## hexagonal lanthanum(III) oxide, nearest-neighbor $\mathrm{Vac_{O}}$–$\mathrm{Si_{La}}$ pair, charge +2, spin 1/2, on the O site with 6 La at a mean 2.73 Å, about Cs symmetry, nucleus: La with 6 O at 2.32 to 2.70 Å, 4.14 Å from the atom with the most spin, mean of 2 alike
HSE06 hybrid DFT results
remark: the isotropic part lacks core polarization
smallest-magnitude principal value of the ¹³⁹La hyperfine tensor: 91.0 MHz
principal ¹³⁹La hyperfine coupling of second-largest magnitude: 92.4 MHz
largest-magnitude principal value of the ¹³⁹La hyperfine tensor: 139 MHz

## O_i near the Al$_2$O$_3$/In$_{0.5}$Ga$_{0.5}$As(001) interface with As termination, 0.2 Å into the In0.5Ga0.5As from interface 1, the upper As-terminated (001) face of In0.5Ga0.5As against Al2O3, bonded to 1 Al + 1 As at charge +2, bonded to 1 Al + 1 As at charge 0
HSE06 hybrid DFT results
remark: one site in one model
M$_{tot}$ (spin) for charge state +2: 0.00 Bohr magnetons
shortest bond length of the O atom, to Al, charge state +2: 1.746 Å
IAO charge on the oxygen atom (q = +2): -0.84 e

## non-crystalline In-Zn oxide of metal composition In:Zn = 1:1, O atom (bonded to 3 In and 1 Zn; 2.86 Å from the defect) at interstitial H (charge +1; as a hydroxyl; nearest metals Zn at 2.3 Å, Zn at 2.3 Å, Zn at 2.6 Å, Zn at 2.9 Å and In at 3.0 Å)
r2SCAN meta-GGA results
remark: not checked against measurements; a learned potential made the glass; without the cell's charged background, about 0.2 eV higher per unit of positive charge; with the core hole its sign may differ
initial-state ΔBE(O 1s) vs. the O mean in the defect-free film: 0.57 eV
initial-state O 1s core-level binding energy shift relative to the same atom in the defect-free structure: 0.04 eV

## amorphous InGaZnO_x (In/Ga/Zn molar ratio 2/3/1), In atom (bonded to 5 O at 2.09 to 2.24 Å), sample 8, generated by quenching, no defect introduced
r2SCAN meta-GGA results
remark: such values missed their lab check, which had only other elements; a learned potential made the glass
C_Q(¹¹⁵In): 167 MHz
quadrupole asymmetry parameter η: 0.32

## hydroxylated monoclinic ZrO2(-111), with 4.5 bridging OH per nm², surface Zr atom (bonded to 6 O, and to O of the adsorbate; 1.8 Å below the adsorbate-free surface's top heavy atom) beside the adsorbed product of the step O-Zr(C5H5)(NMe2)2* + O3 → O-Zr(C5H5)(NMe2)(NMeCH2-OOOH)* (earlier: ZrCp(NMe2)3 binds at O-H and loses NMe2 as HNMe2), coverage 0.75 per nm²
HSE06 ΔSCF on r²SCAN+rVV10 geometries results
remark: its lab check passed, but had no case like this; its calibration, in a metal, may not carry over; the product may have lower forms; less sure for a transition metal in a compound
Zr 3d5/2 binding energy (referenced to the vacuum level of the adsorbate-free surface, calibrated to one measured line): 186.39 eV

## initially bare CoSi2(111), ending in a Si-Co-Si trilayer, after adsorbing 12.8 Cl per nm², 1.10 nm² cell
r²SCAN+rVV10 results
remark: a rebuilt layer, which a real surface needn't reach
number of back bonds broken in the simulation cell: 9

## N diffusion within the Σ5 symmetric tilt grain boundary with (310) boundary plane and [001] tilt axis in fcc Cu
DFT (PBEsol) results
remark: the same calculation in r2SCAN missed its lab check
energy barrier for interstitial nitrogen migration parallel to [001]: 0.61 eV
energy barrier for interstitial nitrogen migration parallel to [1$\bar{3}$0]: 0.99 eV

## dizirconium silicide in I4/mcm, No. 140, Zr-Si divacancy
r2SCAN meta-GGA results
remark: not checked against measurements; its lowest form is 2 × Si vacancy plus Si on Zr's site; a lower path may exist; uses lower magnetic states in which it wasn't relaxed
activation volume of migration in the basal plane: 7.1 Å3
Vineyard prefactor of the jump rate, basal-plane hop: 5.7 THz

## c-[CCHCH$_2$CH$_2$CHCHCH$_2$CH]* + O* → c-[CCH$_2$CH$_2$CHCCHCH$_2$CH]* + OH* on Pt(111)
RPBE//rev-vdW-DF2 results
remark: not checked against measurements
surface reaction energy ΔE, each adsorbate in its own cell: -0.20 eV

## O vacancy complexed with added hydrogen near the interface of a GeO$_2$ film with its Ge(001) substrate, 0.4 angstroms inside the GeO$_2$ (amorphous) from interface 1
HSE06 hybrid DFT results
remark: one site in one model; the passivant doesn't stay bonded at the defect
M$_{tot}$ (spin) for charge state +2: 1 Bohr magnetons
shortest bond length of the H atom, to O, charge state +2: 0.980 Å
IAO charge on the hydrogen atom (q = +2): 0.41 e
largest atomic Hirshfeld spin population, on Ge, charge state +2: 0.47 Bohr magnetons

## monolayer boron phosphide on a polar monolayer of α-In2Se3-type Ga2S3, 2×2 on √3×√3 cells, rotated by 30°, the polar layer strained to fit, the polar layer's dipole towards boron phosphide, which lies on its fourfold side
rev-vdW-DF2 results
remark: not checked against measurements
valence band offset (boron phosphide's edge minus the polar layer's): 0.374 eV
valence band edge of boron phosphide relative to the vacuum below the polar layer: -6.717 eV
conduction band offset (boron phosphide's edge minus the polar layer's): -0.147 eV
conduction band edge of boron phosphide relative to the vacuum below the polar layer: -5.808 eV

## niobium disilicide in P6$_2$22, No. 180, migration of the In interstitial
optB86b-vdW on r²SCAN geometries results
remark: not checked against measurements
E$_m$ along [001]: 1.87 eV
migration energy for three-dimensional diffusion: 2.15 eV
transition-state solution energy of In, highest saddle, vs. elemental bulk In: 6.56 eV

## wurtzite aluminium nitride in P6$_3$mc, No. 186, $\mathrm{Co_{Al}}$, charge 0, spin 2, about Cs symmetry, nucleus: Co with 4 N at 1.93 to 1.96 Å, part of the defect and with the most spin
HSE06 hybrid DFT results
remark: not checked against measurements
cobalt-59 electric quadrupole coupling constant eQV_zz/h: 207 MHz
η: 0.06

## reaction Si3H8* + Cl* → SiH3SiH2SiH2* + HCl* on Ru/Si-terminated CsCl-type RuSi(110) precovered with 7.2 Cl per nm², A = 0.97 nm²
r²SCAN+rVV10//rev-vdW-DF2 results
remark: not checked against measurements; the surface itself rearranges; the layer rearranges into a higher form than its reference, and a lower one may exist; it may split as it lands; an adsorbed state may be short-lived
surface reaction energy ΔE, each adsorbate in its own cell: 1.09 eV

## 4H-carborundum, nearest-neighbor $\mathrm{C_{i}}$–$\mathrm{Al_{Si}}$ pair, 4H polytype, charge +3, Cs symmetry, local vibrational mode: the 7th highest of 7 found about its light atoms, shared by the defect's Al and C, in a phonon gap
r2SCAN meta-GGA results
remark: its lab check passed, but had no case like this; further local modes may be missing
change in harmonic vibrational frequency when carbon-13 replaces one carbon-12 atom 2.12 Å from the defect's aluminum: -8.8 cm⁻¹

## zinc-blende GaP in F-43m, Pd on Ga's site, charge -3, atom: Ga with 4 P at 2.30 to 2.38 Å, 3.8 Å from the defect
r2SCAN meta-GGA results
net Bader charge on Ga in the ground state: 0.77 e
Δq$_{Bader}$(Ga) relative to the pristine bulk: -0.03 e

## Ru$_{36}$Si$_{24}$N$_{40}$ with an amorphous structure, prepared by the melt-quenching technique
LDA on PBEsol geometries results
remark: some light atoms bonded to each other; its elements have begun to separate, so it may depend on the cell's size; not fully relaxed; a learned potential made the glass
Fermi-level density of states: 0.45 states/(eV atom)

## amorphous InGaZnO_x (In/Ga/Zn molar ratio 3/2/1), 36 In atoms, sample 4, generated by quenching, no defect introduced
r2SCAN meta-GGA results
remark: not checked against measurements; a learned potential made the glass
In 1s XPS binding energy shift from the all-In average (initial-state approximation, mean of the 14 sites coordinated to 5 O): 0.11 eV
In 1s XPS binding energy shift from the all-In average (initial-state approximation, mean of the 20 sites coordinated to 6 O): -0.10 eV

## rearranged form of bare monoclinic HfO2(001), then modified (O replaced by 2 Br: 2.8 per nm²), recoil ejection of HfBr2 from the surface, kick along the outward normal to the group HfBr2 as a whole with ligands that it shared with its neighbours, which has 3 Hf-O and 2 Br-Hf bonds to the surface and whose Hf lies 2.47 Å below the highest atom, 1.06 nm² cell at 0 K, one trajectory after a recoil of 11.77 eV, the departing fragment being the kicked atoms with any ligands that hung on them, less any that have broken away
r²SCAN molecular dynamics results
remark: may be off, as the trajectory didn't conserve energy well
backward pull on the departing fragment at 284.03 fs: 0.58 eV/Å
backward pull on the departing fragment at 380.03 fs: -1.27 eV/Å

## iridium in Fm$\bar{3}$m, No. 225, Ru-O pair (Ru on Ir's site and O off-centre on a vacant Ir site), 108-site cell, d$_{pair}$ = 1.97 Å, site-to-site distance 2.72 Å, 2 host neighbors in common, CN(O–Ir) = 2
r2SCAN meta-GGA results
change in total relaxation volume on association of the two defects: -0.2 Å3
maximum host-atom displacement: 0.08 Å
net Bader charge of ruthenium: 0.56 e
nearest Ru–Ir separation: 2.64 Å
distance of the ruthenium atom from its nominal lattice position: 0.09 Å
net Bader charge of oxygen: -0.80 e

## gas-phase ligand exchange NbCp(CO)4 + Al(CH3)3 → Nb(CH3)(CO)4 + Al(CH3)2Cp
transition-state theory with Eckart tunneling on PBE0-D3(BJ)//ωB97X-D3(BJ) results
remark: not checked against measurements; part of the path wasn't followed, so the barrier may be higher
log10 of the bimolecular rate constant in cm³/(molecule·s) at 100 °C (high-pressure limit): -42.1
log10 of the bimolecular rate constant in cm³/(molecule·s) at 200 °C (high-pressure limit): -34.9
log10 of the bimolecular rate constant in cm³/(molecule·s) at 300 °C (high-pressure limit): -30.9
log10 of the bimolecular rate constant in cm³/(molecule·s) at 400 °C (high-pressure limit): -28.6

## Si-Si scission by HF(aq) (Si model cluster: SiH(SiH$_3$)$_2$-SiH$_3$), direct mechanism with no adduct intermediate, 2 additional explicit waters, etchant concentration 1 mol/L
DLPNO-CCSD(T)/CBS//B3LYP-D4 plus ωB97M-V/SMD solvation results
remark: this method missed its lab check
free energy of the pre-reaction complex with respect to the isolated reactants at 25 °C: 34.7 kJ/mol
ΔG(separated reactants → TS, 25 °C) for concerted Si–F formation, Si–Si cleavage and 3 H transfers: 154.6 kJ/mol
free energy of the product complex with respect to the isolated reactants at 25 °C: -28.9 kJ/mol

## OH-terminated MgO(111) with a bridging OH density of 13.1 nm⁻², Mo atom (bonded to 2 O and 2 Cl, and to O of the surface) of intact adsorbed MoO2Cl2, surface concentration Γ = 1.09 nm⁻²
r²SCAN ΔSCF on r²SCAN+rVV10 geometries results
remark: its lab check passed, but had no case like this; its calibration, in a metal, may not carry over; a bond of the surface opens; less sure, as electrons probably drifted into a level that the hole pulls down; functionals disagree widely; less sure for a transition metal in a compound
Mo 3d5/2 binding energy (referenced to the vacuum level of the adsorbate-free surface, calibrated to one measured line): 235.19 eV

## the reaction chd* → cyclo[CH2CHCHCHCHCH]* + H* on Mo(110) precovered with 10.7 O per nm², 1.12 nm² cell, chd: 1,3-cyclohexadiene
rev-vdW-DF2 results
remark: the layer has a lower arrangement that the search missed; the layer rearranges into a higher form than its reference, and a lower one may exist
carbon-hydrogen distance in the activated complex (bond being broken): 1.56 Å
imaginary frequency of the transition state (magnitude, rigid slab): 694 cm⁻¹
Bader charge on the adsorbate in the transition state (net): -0.62 e
ZPE(TS) − ZPE(reactant state): -0.14 eV

## the reaction Si2H6* → SiH3SiH2* + H* on Rh(111) precovered with 11.9 F per nm², 1.01 nm² cell
harmonic transition-state theory on r²SCAN+rVV10//rev-vdW-DF2 results
remark: the same calculation in rev-vdW-DF2 missed its lab check on clean surfaces' barriers; the saddle has no imaginary mode on a rigid slab; the slab's lower magnetic state isn't used; may be too fast, as any rise to the separated fragments isn't counted; a reactant or product has no intact minimum
common logarithm of the reaction probability per surface collision from the gas phase at 300 °C, layer blocking not included: 0.0

## amorphous In-Ga oxide (In:Ga = 1:1), In atom (with a share of the trapped electrons; neighbours O at 2.09, 2.11 and 2.14 Å; nearest metal In at 2.76 Å; 1.99 Å from the defect) at an O vacancy with one H 3.4 Å away (charge -1; as H on metal; the missing O was bonded to 3 In and 1 Ga; the metals nearest to the vacant site are In at 1.5 Å, In at 2.0 Å, Ga at 2.2 Å, In at 3.3 Å and Ga at 3.6 Å)
r²SCAN ΔSCF results
remark: not checked against measurements; a learned potential made the glass; metals trap two of the electrons, and in HSE06 such forms are almost never as stable as charge +1; without the cell's charged background, about 0.2 eV higher per unit of positive charge
ΔBE(In 3d) relative to the In mean in the defect-free film: -0.27 eV

## non-crystalline SiO$_2$ bearing 4.1 fluorine atoms per nm², etch step (*O)2SiF2 + HF(g) + HF(g) → (*O)SiF3 + *OH + HF(g) (HF breaking the Si-O back bond, with a second HF as the proton's relay; once the site has reacted with 1 HF), Si site with initial bond lengths Si-F 1.56, 1.57 Å and Si-O 1.60, 1.60 Å, breaking the 1.60 Å bond, 1.45 nm² cell
HSE06-D3(BJ)//r²SCAN+rVV10 results
remark: not checked against measurements; one patch of a glass that a learned potential made; one site of one small amorphous model; the surface is metastable, as it has a lower form
pre-reaction coadsorption energy of the two molecules (negative values indicate binding): -0.74 eV
reaction energy from separated reactants to separated products: -0.60 eV
final-state energy relative to the separated reactants (products still adsorbed): -0.96 eV
energy required to desorb the volatile reaction product: 0.36 eV

## the gas-phase dissociation Mo(C6H6)(CO) → Mo(CO) + C6H6
CCSD(T)//ωB97X-D3(BJ) results
remark: not checked against measurements; some of this molecule's thresholds have a large triples correction
0 K bond dissociation energy: 3.03 eV

## β-gallia, nearest-neighbor $\mathrm{Vac_{O}}$–$\mathrm{S_{O}}$ pair, charge +1, spin 1/2, on the O site with 3 Ga at a mean 1.91 Å and the O site with 3 Ga at a mean 1.91 Å, about C1 symmetry, nucleus: Ga with 5 O at 1.93 to 2.09 Å and 1 S at 2.37 Å, 4.5 Å from the atom with the most spin
PBEsol on HSE06 geometries results
remark: this charge is never the stable one; the isotropic part lacks core polarization
isotropic hf interaction constant a of ⁶⁹Ga: 145 MHz
⁶⁹Ga anisotropic hyperfine parameter b (A∥ = a + 2b): 3.84 MHz

## alpha-aluminium oxide, nearest-neighbor $\mathrm{F_{O}}$–$\mathrm{C_{Al}}$ pair, charge +3, spin 1/2, about C1 symmetry, nucleus: Al with 5 O at 1.80 to 1.92 Å, 1.9 Å from the atom with the most spin
HSE06 hybrid DFT results
remark: the isotropic part lacks core polarization
aluminum-27 A-tensor principal value closest to zero: -15.4 MHz
intermediate-magnitude principal value of the ²⁷Al hyperfine tensor: -18.6 MHz
largest-magnitude principal value of the ²⁷Al hyperfine tensor: -18.8 MHz

## single Al adatom at an Mn-substituted B-type step of Al(111), with every second edge atom replaced by Mn
RPBE results
remark: the same calculation in r2SCAN+rVV10 missed its lab check on barriers; the added element's arrangement is assumed
E$_a$ for hopping on the upper terrace: 0.000 eV
edge-diffusion activation barrier at the lower step edge (hop mechanism): 0.521 eV
step-down diffusion barrier via the hopping mechanism, relative to the upper-edge site: 0.056 eV
Ehrlich–Schwöbel barrier via hopping (saddle-point energy at the step minus that on the terrace): 0.115 eV
exchange barrier for interlayer transport down the step, measured from the upper-edge site: 0.056 eV
Schwoebel barrier for exchange at the step edge (descent saddle less terrace saddle): 0.115 eV

## zirconium mononitride in Fm$\bar{3}$m, No. 225, migration of the Ga interstitial
r2SCAN meta-GGA results
QTAIM charge of Ga in the ground-state configuration: -0.92 e
m_Ga, lowest-energy state: 0 Bohr magnetons
ΔV$_{rel}$ (ground state): 23.9 Å3
shortest Ga–N interatomic distance in the most stable configuration: 1.85 Å